* hydrogen interstitial (H_i) in low-density amorphous InGaZnO4, density 5.24 g/cc, realization no. 4 of the 168-atom cell: DD-PBE0 + transition-state theory with r2SCAN prefactors (remark: a learned potential made the glass; the activation energy is too high, to judge by measurements; the highest saddle's energy is only estimated) log10 diffusion coefficient (cm²/s) of the defect with charge +1 at T = 100 °C -19.0, log10 diffusion coefficient (cm²/s) of the defect with charge +1 at T = 200 °C -15.6, log10 diffusion coefficient (cm²/s) of the defect with charge +1 at T = 300 °C -13.3, log10 diffusion coefficient (cm²/s) of the defect with charge +1 at T = 400 °C -11.7